formula  space group  system  functional  remark  result
Zr-Ti-Pd compound ZrTi3Pd2  Amm2  -  LDA  -  mean density of states in a window of roughly ±0.4 eV centred on EF 0.824 states/eV per atom
Ge2Sc2S2Te3  R3m  -  r²SCAN+rVV10  -  volume 25 Å³ per atom
RbSc2Cl7  Cmmm  -  LDA  -  volume 24 Å³ per atom
hafnium titanium carbide (HfTi2C3)  P3m1  -  rev-vdW-DF2  -  effective mass of electrons 0.54 m₀
B3P2Sb  Imm2  under an applied pressure of 4 GPa  r²SCANh  -  calculated lowest direct bandgap 1.442 eV
chalcopyrite zinc silicon nitride  -  -  HSE06  without LO-TO splitting  top zone-centre optical mode 903 cm⁻¹
Mg6SSe5  C2/m  -  PET-OMAD-S (machine-learned potential)  -  B0 65 GPa
FeSi2  P4/mmm  -2.4% biaxial strain in the (001) plane  HISS  without LO-TO splitting  top zone-centre optical mode 603 cm⁻¹